Relaxed structures from a DFT study of the etch step *In + *AsH2 + HF(g) → *In-F + AsH3(g) (HF turning AsH2 into AsH3; once the site has reacted with 2 HF) on bare InAs(110)

They can include metastable forms, forms that only their symmetry keeps from distorting, and reference structures, such as a clean host or a free molecule. Many lattices were held, and may come from another functional. Learned potentials proposed many of the starting structures, and made any amorphous part.

A slab (30 As, 3 F, 3 H and 30 In atoms), relaxed in r2SCAN+rVV10 with the first 24 atoms held:
66
Lattice="12.9027 0 0 0 12.1648 0 0 0 25" pbc="T T F"
As 2.15 1.718 6.001
As 6.451 1.719 6
As 10.752 1.718 6.001
As 2.151 7.801 6
As 6.451 7.801 6
As 10.752 7.801 6
In 0 0.429 6.724
In 4.301 0.43 6.723
In 8.601 0.43 6.723
In 0 6.512 6.723
In 4.301 6.512 6.723
In 8.602 6.512 6.723
In 2.15 3.001 8.326
In 6.451 3 8.326
In 10.753 3.001 8.326
In 2.151 9.083 8.326
In 6.451 9.083 8.326
In 10.752 9.083 8.326
As 0 4.536 8.421
As 4.301 4.535 8.42
As 8.602 4.535 8.42
As 0 10.617 8.421
As 4.301 10.618 8.421
As 8.602 10.618 8.421
As 2.119 1.531 10.542
As 6.445 1.456 10.494
As 2.155 7.594 10.545
As 10.741 1.557 10.575
In 4.333 6.066 10.578
In 8.625 6.107 10.565
In 12.886 6.077 10.563
As 6.454 7.66 10.597
As 10.764 7.661 10.571
In 4.24 12.137 10.606
In 8.633 12.129 10.579
In 12.865 12.146 10.571
In 6.604 3.095 12.509
In 2.181 2.983 12.747
As 0.031 4.527 12.686
As 4.372 4.468 12.709
As 8.732 4.566 12.728
As 8.563 10.636 12.728
As 12.884 10.671 12.722
In 2.083 9.044 12.766
In 10.742 9.126 12.809
As 4.224 10.617 12.766
In 10.832 2.929 12.864
In 6.419 9.101 12.869
F 7.111 1.637 14.005
In 0.005 6.488 14.399
In 4.312 6.465 14.378
In 8.63 6.548 14.429
In 8.728 0.286 14.605
In 0.05 0.35 14.631
In 3.316 11.949 14.829
As 2.075 2 15.149
As 2.173 7.756 15.104
As 10.786 7.822 15.136
As 10.777 1.739 15.225
As 6.44 7.761 15.16
F 1.485 11.046 15.589
F 7.649 11.762 16.157
H 6.154 10.943 16.923
As 4.649 10.878 16.96
H 4.358 9.441 17.261
H 4.339 11.483 18.298

A slab (30 As, 3 F, 3 H and 30 In atoms), relaxed in r2SCAN+rVV10 with the first 24 atoms held:
66
Lattice="12.9027 0 0 0 12.1648 0 0 0 25" pbc="T T F"
As 2.15 1.718 6.001
As 6.451 1.719 6
As 10.752 1.718 6.001
As 2.151 7.801 6
As 6.451 7.801 6
As 10.752 7.801 6
In 0 0.429 6.724
In 4.301 0.43 6.723
In 8.601 0.43 6.723
In 0 6.512 6.723
In 4.301 6.512 6.723
In 8.602 6.512 6.723
In 2.15 3.001 8.326
In 6.451 3 8.326
In 10.753 3.001 8.326
In 2.151 9.083 8.326
In 6.451 9.083 8.326
In 10.752 9.083 8.326
As 0 4.536 8.421
As 4.301 4.535 8.42
As 8.602 4.535 8.42
As 0 10.617 8.421
As 4.301 10.618 8.421
As 8.602 10.618 8.421
As 6.44 1.468 10.482
In 8.65 6.134 10.536
As 2.127 1.545 10.561
As 10.753 1.538 10.564
In 0.008 6.054 10.584
In 4.289 6.061 10.592
As 2.146 7.625 10.576
As 6.448 7.617 10.562
As 10.796 7.666 10.574
In 4.24 12.142 10.586
In 8.631 12.139 10.577
In 12.895 12.132 10.595
In 6.552 3.206 12.413
As 0.018 4.474 12.706
As 8.704 4.618 12.695
As 4.288 10.63 12.719
As 8.577 10.623 12.717
In 2.171 2.917 12.834
In 10.76 2.946 12.82
As 4.309 4.502 12.769
In 2.159 9.066 12.831
In 6.426 9.079 12.792
In 10.754 9.11 12.828
As 0.01 10.642 12.778
F 7.134 1.788 13.9
In 0 6.461 14.387
In 4.291 6.526 14.443
In 8.596 6.573 14.426
In 12.873 0.45 14.516
In 8.59 0.28 14.603
In 3.913 12.04 14.906
As 6.437 7.832 15.146
As 10.778 7.796 15.137
As 10.681 1.74 15.187
As 2.129 1.765 15.206
As 2.117 7.768 15.152
As 6.379 12.126 16.082
F 3.232 10.552 16.159
H 6.388 1.126 17.034
H 6.423 11.029 17.109
H 3.547 11.205 17.479
F 3.873 11.819 18.144

A slab (30 As, 3 F, 3 H and 30 In atoms), relaxed in r2SCAN+rVV10 with the first 24 atoms held:
66
Lattice="12.9027 0 0 0 12.1648 0 0 0 25" pbc="T T F"
As 2.15 1.718 6.001
As 6.451 1.719 6
As 10.752 1.718 6.001
As 2.151 7.801 6
As 6.451 7.801 6
As 10.752 7.801 6
In 0 0.429 6.724
In 4.301 0.43 6.723
In 8.601 0.43 6.723
In 0 6.512 6.723
In 4.301 6.512 6.723
In 8.602 6.512 6.723
In 2.15 3.001 8.326
In 6.451 3 8.326
In 10.753 3.001 8.326
In 2.151 9.083 8.326
In 6.451 9.083 8.326
In 10.752 9.083 8.326
As 0 4.536 8.421
As 4.301 4.535 8.42
As 8.602 4.535 8.42
As 0 10.617 8.421
As 4.301 10.618 8.421
As 8.602 10.618 8.421
As 2.122 1.511 10.532
As 6.443 1.462 10.481
In 8.653 6.14 10.538
As 10.742 1.53 10.565
In 0.008 6.061 10.584
In 4.29 6.086 10.573
As 2.139 7.64 10.584
As 6.454 7.628 10.566
As 10.799 7.678 10.584
In 4.252 12.13 10.591
In 8.623 12.123 10.587
In 12.878 12.122 10.601
In 6.549 3.198 12.41
As 0.022 4.475 12.704
As 4.31 4.506 12.706
As 8.695 4.618 12.694
As 4.282 10.626 12.727
As 8.55 10.6 12.727
In 2.189 2.928 12.752
In 10.758 2.961 12.804
In 6.389 9.038 12.835
In 10.754 9.124 12.846
As 0.018 10.664 12.808
In 2.159 9.057 12.863
F 7.133 1.784 13.907
In 12.894 6.461 14.396
In 8.565 6.563 14.439
In 12.854 0.484 14.537
In 4.219 6.377 14.547
In 8.598 0.28 14.582
In 3.896 11.982 14.943
As 2.168 1.779 15.128
As 10.757 7.782 15.136
As 10.665 1.772 15.192
As 2.099 7.765 15.174
As 6.378 7.758 15.167
H 3.185 3.711 15.923
F 3.126 10.57 16.137
As 6.38 12.127 16.086
F 3.73 4.462 16.167
H 6.403 1.162 17
H 6.44 11.071 17.159

A slab (30 As, 3 F, 3 H and 30 In atoms), relaxed in r2SCAN+rVV10 with the first 24 atoms held:
66
Lattice="12.9027 0 0 0 12.1648 0 0 0 25" pbc="T T F"
As 2.15 1.718 6.001
As 6.451 1.719 6
As 10.752 1.718 6.001
As 2.151 7.801 6
As 6.451 7.801 6
As 10.752 7.801 6
In 0 0.429 6.724
In 4.301 0.43 6.723
In 8.601 0.43 6.723
In 0 6.512 6.723
In 4.301 6.512 6.723
In 8.602 6.512 6.723
In 2.15 3.001 8.326
In 6.451 3 8.326
In 10.753 3.001 8.326
In 2.151 9.083 8.326
In 6.451 9.083 8.326
In 10.752 9.083 8.326
As 0 4.536 8.421
As 4.301 4.535 8.42
As 8.602 4.535 8.42
As 0 10.617 8.421
As 4.301 10.618 8.421
As 8.602 10.618 8.421
As 2.122 1.528 10.532
As 6.436 1.455 10.501
As 10.744 1.561 10.58
In 4.332 6.066 10.581
In 8.62 6.101 10.571
In 12.9 6.087 10.557
As 2.164 7.608 10.555
As 6.454 7.66 10.597
As 10.763 7.654 10.566
In 4.232 12.119 10.617
In 8.628 12.14 10.565
In 12.868 12.145 10.572
In 6.609 3.089 12.522
In 2.207 2.957 12.747
As 0.075 4.543 12.681
As 4.382 4.471 12.72
As 8.738 4.559 12.737
As 8.536 10.581 12.686
As 12.883 10.669 12.722
In 10.875 2.971 12.847
In 2.104 9.071 12.782
In 10.76 9.108 12.805
As 4.198 10.684 12.819
In 6.325 9.101 12.863
F 7.159 1.592 14.031
In 8.881 0.32 14.39
In 0.018 6.495 14.404
In 4.296 6.465 14.403
In 8.618 6.556 14.422
In 0.12 0.35 14.621
In 3.404 11.951 15.034
As 2.097 2.011 15.146
As 2.169 7.775 15.12
As 10.783 7.817 15.133
As 10.828 1.753 15.211
As 6.434 7.77 15.157
F 1.497 11.053 15.607
F 8.02 11.723 16.328
H 7.045 11.5 16.548
As 5.129 11.221 16.866
H 4.645 9.833 17.185
H 4.55 11.899 18.083

A slab (29 As, 3 F and 30 In atoms), relaxed in r2SCAN+rVV10 with the first 24 atoms held:
62
Lattice="12.9027 0 0 0 12.1648 0 0 0 25" pbc="T T F"
As 2.15 1.718 6.001
As 6.451 1.719 6
As 10.752 1.718 6.001
As 2.151 7.801 6
As 6.451 7.801 6
As 10.752 7.801 6
In 0 0.429 6.724
In 4.301 0.43 6.723
In 8.601 0.43 6.723
In 0 6.512 6.723
In 4.301 6.512 6.723
In 8.602 6.512 6.723
In 2.15 3.001 8.326
In 6.451 3 8.326
In 10.753 3.001 8.326
In 2.151 9.083 8.326
In 6.451 9.083 8.326
In 10.752 9.083 8.326
As 0 4.536 8.421
As 4.301 4.535 8.42
As 8.602 4.535 8.42
As 0 10.617 8.421
As 4.301 10.618 8.421
As 8.602 10.618 8.421
As 6.442 1.49 10.502
In 8.667 6.148 10.52
As 6.444 7.59 10.54
As 2.129 1.549 10.568
As 10.755 1.547 10.574
In 12.9 6.021 10.614
In 4.266 6.065 10.584
As 2.122 7.619 10.573
As 10.807 7.676 10.583
In 8.631 12.149 10.569
In 12.894 12.139 10.593
In 4.248 12.154 10.579
In 6.532 3.292 12.386
As 8.72 4.641 12.673
As 4.307 10.593 12.669
As 8.536 10.596 12.686
As 0.026 4.439 12.763
As 4.276 4.536 12.775
In 6.412 9.03 12.773
In 2.146 9.077 12.814
In 10.751 9.127 12.844
As 0.002 10.653 12.775
In 2.196 2.872 12.877
In 10.739 2.929 12.858
F 7.158 1.985 13.948
In 0.008 6.48 14.397
In 8.593 6.572 14.424
In 8.361 0.312 14.492
In 4.3 6.561 14.457
In 12.874 0.426 14.562
In 4.176 11.942 14.907
As 10.777 7.799 15.14
As 2.251 1.636 15.217
As 10.578 1.658 15.204
As 2.122 7.811 15.152
As 6.451 7.849 15.156
F 6.385 12.05 15.261
F 3.97 10.608 16.354

A slab (29 As, 3 F and 30 In atoms), relaxed in r2SCAN+rVV10 with the first 24 atoms held:
62
Lattice="12.9027 0 0 0 12.1648 0 0 0 25" pbc="T T F"
As 2.15 1.718 6.001
As 6.451 1.719 6
As 10.752 1.718 6.001
As 2.15 7.801 6
As 6.451 7.801 6
As 10.752 7.801 6
In 0 0.429 6.724
In 4.301 0.43 6.723
In 8.601 0.43 6.723
In 0 6.512 6.722
In 4.301 6.512 6.723
In 8.602 6.512 6.723
In 2.15 3.001 8.326
In 6.451 3 8.326
In 10.753 3.001 8.326
In 2.151 9.083 8.326
In 6.451 9.083 8.326
In 10.752 9.083 8.326
As 0 4.536 8.421
As 4.301 4.535 8.42
As 8.602 4.535 8.42
As 0 10.617 8.421
As 4.301 10.618 8.421
As 8.602 10.618 8.421
As 6.451 1.481 10.49
In 8.619 6.127 10.548
As 2.125 1.54 10.562
As 10.751 1.545 10.564
In 4.307 6.048 10.604
In 12.896 6.054 10.582
As 2.149 7.602 10.556
As 6.439 7.641 10.589
As 10.778 7.653 10.568
In 8.631 12.136 10.573
In 12.886 12.136 10.592
In 4.257 12.163 10.571
In 6.536 3.162 12.48
As 0.011 4.494 12.714
As 8.678 4.609 12.712
As 4.32 10.603 12.674
As 8.595 10.638 12.709
In 2.151 2.929 12.822
In 10.749 2.971 12.813
As 4.301 4.495 12.79
In 2.159 9.046 12.787
In 10.744 9.102 12.815
As 0.005 10.636 12.77
In 6.478 9.076 12.863
F 7.031 1.697 13.942
In 0.009 6.492 14.39
In 12.767 0.453 14.494
In 4.312 6.54 14.451
In 8.595 6.565 14.452
In 8.573 0.296 14.597
In 3.595 11.918 14.775
As 2.135 7.804 15.136
As 10.78 7.806 15.134
As 2.042 1.76 15.204
As 10.636 1.783 15.183
As 6.448 7.831 15.201
F 7.237 11.79 15.897
F 3.65 10.598 16.239

A slab (29 As, 3 F and 30 In atoms), relaxed in r2SCAN+rVV10 with the first 24 atoms held:
62
Lattice="12.9027 0 0 0 12.1648 0 0 0 25" pbc="T T F"
As 2.15 1.718 6.001
As 6.451 1.719 6
As 10.752 1.718 6.001
As 2.151 7.801 6
As 6.451 7.801 6
As 10.752 7.801 6
In 0 0.429 6.724
In 4.301 0.43 6.723
In 8.601 0.43 6.723
In 0 6.512 6.723
In 4.301 6.512 6.723
In 8.602 6.512 6.723
In 2.15 3.001 8.326
In 6.451 3 8.326
In 10.753 3.001 8.326
In 2.151 9.083 8.326
In 6.451 9.083 8.326
In 10.752 9.083 8.326
As 0 4.536 8.421
As 4.301 4.535 8.42
As 8.602 4.535 8.42
As 0 10.617 8.421
As 4.301 10.618 8.421
As 8.602 10.618 8.421
As 2.124 1.53 10.536
As 6.428 1.458 10.496
As 10.745 1.554 10.583
In 0.01 6.081 10.562
In 4.341 6.075 10.581
In 8.623 6.11 10.566
As 2.169 7.611 10.56
As 10.775 7.649 10.561
As 6.462 7.673 10.608
In 4.23 12.114 10.616
In 8.617 12.146 10.555
In 12.875 12.141 10.577
In 6.61 3.114 12.496
As 0.093 4.535 12.691
As 4.383 4.485 12.725
As 8.744 4.572 12.732
As 8.534 10.551 12.669
As 12.888 10.668 12.729
In 2.225 2.946 12.761
In 10.879 2.99 12.838
In 2.111 9.069 12.797
In 10.774 9.092 12.806
As 4.201 10.685 12.81
In 6.3 9.094 12.904
F 7.251 1.609 13.95
In 8.984 0.354 14.238
In 0.029 6.497 14.409
In 4.303 6.468 14.431
In 8.6 6.563 14.427
In 0.174 0.331 14.639
In 3.468 11.985 15.017
As 2.17 7.779 15.133
As 10.783 7.806 15.127
As 10.855 1.743 15.226
As 2.122 2.02 15.173
As 6.433 7.782 15.197
F 1.567 11.055 15.595
F 4.815 11.328 16.303

A slab (29 As, 3 F and 30 In atoms), relaxed in r2SCAN+rVV10 with the first 24 atoms held:
62
Lattice="12.9027 0 0 0 12.1648 0 0 0 25" pbc="T T F"
As 2.15 1.718 6.001
As 6.451 1.719 6
As 10.752 1.718 6.001
As 2.151 7.801 6
As 6.451 7.801 6
As 10.752 7.801 6
In 0 0.429 6.724
In 4.301 0.43 6.723
In 8.601 0.43 6.723
In 0 6.512 6.723
In 4.301 6.512 6.723
In 8.602 6.512 6.723
In 2.15 3.001 8.326
In 6.451 3 8.326
In 10.753 3.001 8.326
In 2.151 9.083 8.326
In 6.451 9.083 8.326
In 10.752 9.083 8.326
As 0 4.536 8.421
As 4.301 4.535 8.42
As 8.602 4.535 8.42
As 0 10.617 8.421
As 4.301 10.618 8.421
As 8.602 10.618 8.421
As 6.451 1.462 10.492
As 2.126 1.533 10.551
As 10.743 1.556 10.574
In 4.329 6.074 10.58
In 8.621 6.114 10.562
In 12.883 6.072 10.564
As 2.15 7.597 10.551
As 6.451 7.669 10.607
As 10.765 7.66 10.567
In 4.254 12.143 10.597
In 8.637 12.128 10.575
In 12.868 12.15 10.568
In 6.594 3.126 12.49
In 2.163 3.033 12.733
As 4.365 4.492 12.723
As 12.89 4.519 12.692
As 8.729 4.578 12.723
As 4.258 10.57 12.742
As 8.596 10.648 12.724
As 12.888 10.667 12.717
In 2.076 9.026 12.79
In 10.75 9.114 12.812
In 10.791 2.902 12.881
In 6.491 9.089 12.907
F 7.11 1.679 13.969
In 0.01 6.482 14.407
In 4.329 6.487 14.409
In 8.626 6.545 14.446
In 0.014 0.33 14.642
In 8.639 0.271 14.65
In 3.268 12.082 14.576
As 2.167 7.754 15.123
As 10.79 7.817 15.137
As 10.729 1.704 15.247
As 2.02 2.04 15.155
As 6.456 7.776 15.201
F 1.602 11.058 15.479
F 7.354 11.716 15.976
